formula & space group & theory & ΔH$_{f}$ [eV atom⁻¹] \\
\hline
La$_{6}$MoO$_{12}$ (lanthanum molybdenum oxide) & R$\bar{3}$, no. 148 & r²SCAN & -3.44 \\